HSE06 hybrid DFT run on Sn2PtSe6 (R-3), two-dimensional structure, number of layers: 2 finished: calculated E_gap = 1.96 eV
DFT (PBEsol) run on PdCu4Zn5 (P4/mmm) (remark: without LO-TO splitting) finished: top zone-centre optical mode = 209 1/cm